DFT results

compound & symmetry & case & method & result \\
\hline
orthorhombic CaZrO$_{3}$ & - & Ca 2p3/2 core level & HSE & E$_{B}$ referred to the valence-band maximum (VBM) 342.56 eV \\
AgGeSiP3 & Cm & at 600 K & r²SCAN & a-axis lattice thermal conductivity 3.8 W/m-K; phonon thermal conductivity along b 6.3 W/m-K; c-axis lattice thermal conductivity 3.9 W/m-K \\